DFT results

Within r2SCAN+rVV10, Pb/h-BN (one Pb atom, pristine unsupported monolayer) (where it lands) is found to have a Bader charge of Pb of 0.03 e, a Hirshfeld moment of Pb of 1.71 μB, a net spin moment of 2 μB and a shortest Pb-N distance of 2.77 Å.
Within r2SCAN+rVV10, one Pb atom on free-standing monolayer 1H-WSe2 with one Se vacancy in the upper face (where it lands from below) is found to have a Bader charge of Pb of 0.20 e, a Hirshfeld moment of Pb of 1.46 μB, a net spin moment of 2 μB and a shortest Pb-Se distance of 2.79 Å.
one Pb atom on free-standing monolayer 1H-MoS2 with a vacancy of one Mo and three of its S neighbours (cut from the upper face) (where it lands from below) was studied in r2SCAN+rVV10, where its Bader charge of Pb equals 0.73 e, its Hirshfeld moment of Pb equals 0.00 μB, its net spin moment equals 0 μB, its shortest Pb-S distance equals 2.82 Å and its shortest Pb-Mo distance equals 3.20 Å.